Formula, System, Functional, Remark, Quadrupole coupling C_Q of ⁷¹Ga [MHz]
a-InGaZnO₄ (cooling rate 3 K/ps), "Ga atom (bonded to 4 O; 3.48 Å from the defect) at an O vacancy (charge +2; the missing O was bonded to 3 In; nearest metals In at 1.9 Å, In at 2.3 Å, In at 2.3 Å, Ga at 3.0 Å and Ga at 3.5 Å)", HSE06 on r2SCAN geometries, such values missed their lab check; a learned potential made the glass, 10.6